Formula	Functional	Energy relative to the P63mc (form 1) phase [meV per atom]
15R-zinc sulfide	PET-OMat-S (machine-learned potential)	0.25